First-principles data

[one-shot HSE06 on r2SCAN+rVV10 orbitals and geometries] unsupported (100) thin film of I41/amd anatase TiO2 with a thickness of 7 metal-atom layers, bare (remark: not checked against measurements; these methods wrongly put other TiO2 phases below rutile): energy relative to the bulk rutile (P42/mnm) phase = 142.9 meV per cation, energy of the crystal that it was cut from relative to the bulk rutile (P42/mnm) phase = -90.5 meV per cation